Calculated properties

Compound; Space group; Case; Method; Result
Br₃FeTl(010) surface; Pnma; 3.8-Å-thick slab; PBEsol+SOC; electron affinity 4.52 eV
Al₃Sc₅(110) surface; P4/mmm; 4.4-Å-thick slab; DFT (PBEsol); density of states within about 0.2 eV of the Fermi level 1.544 states/eV per atom